Calculated properties

Within r²SCAN, the neutral Cs vacancy (VCs) in monoclinic CsH₆AsC₂Se₂ (space group C2/c, monoclinic) (48-atom cell, μi = μi(pure element)) is found to have a formation energy E_f of 4.25 eV. The neutral In vacancy (VIn) (site 1 of 2) in tetragonal GaIn₃N₄ (space group P4̄m2, tetragonal) (32-atom cell, μi = μi(pure element)) was studied in PET-OMat-S (machine-learned potential), where its formation energy E_f equals 5.71 eV. Within SCAN+rVV10, a neutral Mg-on-Ni antisite in MgScNi4 (space group F-43m) (24-atom cell, from the pure elements) (remark: doubtful: it includes the strain energy of another functional's geometry) is found to have a formation energy E_f of 0.90 eV. Neutral Sb on the Ga site (SbGa) (next to 1 In, 1 P and 2 Sb) in triclinic Ga₃In₃P₄Sb₂ (space group P1, triclinic) (36-atom cell, μi = μi(pure element)) was studied in r²SCAN, where its formation energy E_f equals 1.37 eV.